crystal; symmetry; case; method; result
monoclinic B₆N₅P; Cm, no. 8; +1.6% biaxial strain in the (001) plane; rev-vdW-DF2; "a-axis length 13.35 angstrom; b-axis lattice constant 2.616 angstrom; c 8.125 angstrom; ρ_calc 2.133 g cm⁻³; avg. NN distance rNN 1.492 angstrom; shortest bond length from B to its first coordination sphere 1.421 angstrom"
orthorhombic CrVSe₄; Cmmm, no. 65; at 5 GPa; PET-OMat-S (machine-learned potential); average volume per atom 19.6 Å3/atom
trigonal TaWS₂Se₂; P3m1, no. 156; +1.5% biaxial strain in the (0001) plane; PBE+D3(BJ); average volume per atom 19.8 Å3/atom
hexagonal ordered Ti₀.₅Zr₀.₅N; P-6m2, no. 187; -; DFT-PBEsol; total magnetic moment per atom 0.12 Bohr magnetons per atom